First-principles data

According to rev-vdW-DF2, CH$_{3}$OH(a) → CH$_{2}$OH(a) + H(a) on the Mo(110) surface with a preadsorbed fluorine density of 7.1 atoms/nm² (periodic surface cell of 1.12 square nanometres) (remark: this method missed its lab check on clean surfaces' barriers; the layer rearranges into a higher form than its reference, and a lower one may exist; the barrier may be too high, as the path starts above the reactants' lowest state) has a reverse E$_{a}$ relative to isolated adsorbed products of 0.83 eV.